Simulation summary

Formula & Symmetry & Theory & Remark & Result \\
\hline
Ca$_2$IrSi & Amm2, #38 & LDA+SOC & doubtful: it includes the strain energy of another functional's geometry & formation energy from the elements -0.57 eV/atom \\
Sr$_3$Ti$_2$GeO$_9$ & P-3m1, #164 & DFT-PBEsol & without LO-TO splitting & maximum zone-center phonon frequency (no LO-TO splitting) 816 cm^-1 \\
Bi2In2S5O & P1 & GW (G0W0@r²SCAN) & - & theoretical electronic band gap 1.97 eV \\
CsRbZnSe & F-43m, #216 & PET-OMat-S (machine-learned potential) & - & polycrystalline shear modulus in the Voigt-Reuss-Hill approximation 6.49 GPa; VRH Young's modulus 16.69 GPa; elastic tensor component C$_{11}$ 22.35 GPa; elastic tensor component C$_{12}$ 6.96 GPa; elastic tensor component C$_{13}$ 9.66 GPa; elastic tensor component C$_{33}$ 19.68 GPa \\
Ta$_2$Mo & P4/mmm, #123 & optB88-vdW & - & average volume per atom 17.3 Å3/atom \\
LiSr$_2$NTe & P4/mmm, #123 & DFT-PBEsol & - & frequency of the lowest Γ-point optical mode (negative values denote imaginary frequencies) 79.94 cm^-1 \\
In$_3$AlN$_3$As & Pm, #6 & SOGGA11 & - & theoretical electronic band gap 0.00 eV \\
Cs$_2$Au$_2$ZnHgTe$_4$ & C222, #21 & TASK & - & effective mass of electrons 0.41 mₑ \\